1. H-transfer step from adsorbed CH3CH2C to the Mo(110) surface, CH3CH2C* → CH3CHC* + H*: harmonic transition-state theory on optB88-vdW//rev-vdW-DF2 (remark: the same calculation in rev-vdW-DF2 missed its lab check on barriers) log10 of the forward rate constant in s⁻¹ (200 °C) 8.9, log10 of the forward rate constant in s⁻¹ (300 °C) 9.5, log10 of the forward rate constant in s⁻¹ (400 °C) 10.0, log10 of the backward rate constant in s⁻¹ (300 °C, per site at unit coverages) 7.8
2. Cl-transfer step from adsorbed RuCl(CO)2 to the Ru(0001) surface, RuCl(CO)2* → Ru(CO)2* + Cl*: harmonic transition-state theory on optB88-vdW//rev-vdW-DF2 (remark: the same calculation in rev-vdW-DF2 missed its lab check on barriers) log10 of the forward rate constant in s⁻¹ (200 °C) 11.5, log10 of the forward rate constant in s⁻¹ (300 °C) 11.7, log10 of the forward rate constant in s⁻¹ (400 °C) 11.8, log10 of the backward rate constant in s⁻¹ (300 °C, per site at unit coverages) 9.5